Simulation summary

Q: What does r2SCAN give for zircon-type HoAsO4 (at 300 kelvin)?
A: The cubic forces at classical thermal displacements percent of harmonic is 14, the four phonon percent of heat carrying phonons scattering is 5 and the tunnelling percent of conductivity is 3.